DFT results

At the BLYP level, orthorhombic CaPtAl$_3$ (space group Fmm2) shows a calculated band gap of 0.00 eV.
At the sX-LDA level, the (100) surface of Na2CN2 (space group C2/m) (11.8 Å film) shows a calculated band gap of 2.87 eV.
According to PBEsol, a tetragonal Zr$_2$MoCu(110) slab (space group P4/mmm) (film thickness 7.1 Å) has a calculated band gap of 0.00 eV.
According to r2SCAN, a trigonal MnNi$_3$Zn$_2$(10$\bar{1}$0) slab (space group P$\bar{3}$m1) (film thickness 7.0 Å) has a calculated band gap of 0.00 eV.
According to r2SCAN, a cubic Ta$_3$V(110) slab (space group Fm$\bar{3}$m) (film thickness 4.5 Å) has a calculated band gap of 0.00 eV.
According to N12-SX, a monoclinic YAgSSe(100) slab (space group P2$_1$) (film thickness 12.5 Å) has a calculated band gap of 2.48 eV.
According to LDA, a sheet of orthorhombic CrGaSe$_3$ (space group Cmc2$_1$) (thickness 1 layer) has a calculated band gap of 0.61 eV.
At the r2SCAN level, a monoclinic Cs$_2$TaF$_2$Br$_4$(110) slab (space group C2/m) (film thickness 6.1 Å) shows a calculated band gap of 0.00 eV.
At the HSE06 level, Mn3B4 (space group Immm) shows a calculated band gap of 0.00 eV. As measured, it has a band gap of 0 eV (metallic, no gap).
At the HSE12s level, an orthorhombic KAuSe(010) slab (space group Cmcm) (film thickness 12.2 Å) shows a calculated band gap of 2.76 eV.
At the HISS level, a tetragonal Y$_3$PdCu$_2$(110) slab (space group P4/mmm) (film thickness 7.3 Å) shows a calculated band gap of 0.00 eV.
According to HSE06, the (10-10) surface of Y3RhPd2Sn3 (space group P-62m) (19.5 Å film) has a calculated band gap of 0.00 eV.